Calculated properties

Cs3K2AgSb2 (space group R-3m) (-1.5% biaxial strain in the (0001) plane) was studied in HSE06, where its computed band gap equals 1.65 eV.